First-principles data

Within DFT (r2SCAN), the neutral silver vacancy (V_Ag) (5-fold site) in triclinic MnAg3P2O8 (space group P-1, #2) (42-atom cell, from the pure elements) is found to have a ΔEf of 0.57 eV.

A neutral scandium-on-lanthanum antisite defect (Sc_La) in cubic InScLaMg (space group F-43m, #216) (32-atom cell, from the pure elements) was studied in DFT-PBEsol, where its ΔEf equals 0.24 eV.

Within DFT-PBEsol, a neutral cadmium-on-indium antisite defect (Cd_In) in tetragonal In2CdSiAs4 (space group I-42m, #121) (32-atom cell, from the pure elements) is found to have a ΔEf of 0.80 eV.

Within vdW-DF-cx, a neutral Ba vacancy in BaAu2GaSi (space group P4/nmm) (30-atom cell, from the pure elements) (remark: doubtful: it includes the strain energy of another functional's geometry) is found to have a ΔEf of 4.35 eV.

The neutral aluminum vacancy (V_Al) in orthorhombic ordered In0.2Ga0.6Al0.2N (space group Imm2, #44) (50-atom cell, from the pure elements) was studied in DFT (r2SCAN), where its ΔEf equals 9.29 eV.

A neutral zinc-on-cadmium antisite defect (Zn_Cd) (next to 4 Se) in monoclinic ordered Cd0.6Zn0.4S0.2Se0.8 (space group Cm, #8) (30-atom cell, from the pure elements) was studied in hybrid DFT (HSE06) (remark: doubtful: it includes the strain energy of another functional's geometry), where its ΔEf equals -0.32 eV.

The neutral sulfur vacancy (V_S) in trigonal CdBeSSe (space group P3m1, #156) (36-atom cell, from the pure elements) was studied in mBEEF (remark: doubtful: it includes the strain energy of another functional's geometry), where its ΔEf equals 3.09 eV.

The neutral platinum vacancy (V_Pt) in tetragonal NiPtCo2 (space group I4/mmm, #139) (36-atom cell, from the pure elements) was studied in r2SCAN+rVV10 (remark: doubtful: it includes the strain energy of another functional's geometry), where its ΔEf equals 2.70 eV.

Within DFT (LDA), neutral interstitial arsenic (As_i) in monoclinic ordered In0.5Ga1.5NAs (space group Pm, #6) (32-atom cell, from the pure elements) (remark: doubtful: it includes the strain energy of another functional's geometry) is found to have a ΔEf of 1.13 eV.

Within LAK, neutral interstitial cadmium (Cd_i) in monoclinic ZnCd5S6 (space group Pm, #6) (24-atom cell, from the pure elements) (remark: doubtful: it includes the strain energy of another functional's geometry) is found to have a ΔEf of 3.78 eV.

Within DFT (r2SCAN), the neutral tellurium vacancy (V_Te) in tetragonal ordered BeCd0.5Hg0.5Te2 (space group I-4, #82) (40-atom cell, from the pure elements) is found to have a ΔEf of 2.18 eV.

Within DFT (r2SCAN), a neutral V vacancy in V2RhC (space group P63/mmc) (32-atom cell, from the pure elements) is found to have a ΔEf of 3.81 eV.

Within MS-PBEl, a neutral palladium-on-yttrium antisite defect (Pd_Y) in tetragonal Pd9TiY2 (space group P4/mmm, #123) (24-atom cell, from the pure elements) (remark: doubtful: it includes the strain energy of another functional's geometry) is found to have a ΔEf of 3.66 eV.

The neutral antimony vacancy (V_Sb) (site 2 of 2) in tetragonal Sr8Sb5Te (space group I-4, #82) (28-atom cell, from the pure elements) was studied in SevenNet-l3i5 (machine-learned potential), where its ΔEf equals 1.83 eV.

Within DFT (LDA), the neutral bismuth vacancy (V_Bi) in a sheet of Bi2CaS4 (28-atom cell, from the pure elements) (remark: doubtful: it includes the strain energy of another functional's geometry) is found to have a ΔEf of 2.77 eV.

Within r2SCAN-L, a neutral hydrogen interstitial (H_i) in tetragonal Ga2YSb (space group P4/mmm, #123) (32-atom cell, from the pure elements) (remark: doubtful: it includes the strain energy of another functional's geometry) is found to have a ΔEf of 1.09 eV.

A neutral Ca vacancy in Ca3CoIn3Sn2 (space group P-62m) (27-atom cell, from the pure elements) was studied in DFT-PBEsol, where its ΔEf equals 1.61 eV.

The neutral niobium vacancy (V_Nb) in hexagonal NbLuN2 (space group P6_3/mmc, #194) (32-atom cell, from the pure elements) was studied in DFT-PBEsol, where its ΔEf equals 5.55 eV.

The neutral niobium vacancy (V_Nb) in rhombohedral Mo3NbHf2 (space group R-3m, #166) (24-atom cell, from the pure elements) was studied in DFT-PBEsol, where its ΔEf equals 3.29 eV.

The neutral manganese vacancy (V_Mn) in α-PbCl2-type manganese(II) fluoride (24-atom cell, Mn-rich) was studied in r2SCAN+rVV10 (remark: not the ground state), where its ΔEf equals 4.33 eV.

Within DFT (r2SCAN), the neutral platinum vacancy (V_Pt) (site 2 of 2) in orthorhombic Pt4ScMgSi2 (space group Amm2, #38) (24-atom cell, from the pure elements) is found to have a ΔEf of 2.09 eV.

A neutral copper-on-tellurium antisite defect (Cu_Te) (next to 3 Cu and 1 W) in tetragonal WNbCu6Te8 (space group P-4m2, #115) (32-atom cell, from the pure elements) was studied in hybrid DFT (HSE06) (remark: doubtful: it includes the strain energy of another functional's geometry), where its ΔEf equals 2.65 eV.

Within r2SCAN+D3(BJ), the neutral sulfur vacancy (V_S) (next to 1 Hf and 2 Zr) in trigonal ordered Hf0.25Zr0.75SSe (space group P3m1, #156) (36-atom cell, from the pure elements) is found to have a ΔEf of 3.99 eV.

The neutral aluminum vacancy (V_Al) (next to 2 As and 2 P) in monoclinic ordered Ga0.5Al0.5P0.75As0.25 (space group Pm, #6) (32-atom cell, from the pure elements) was studied in PBEsol+D3(BJ) (remark: doubtful: it includes the strain energy of another functional's geometry), where its ΔEf equals 4.34 eV.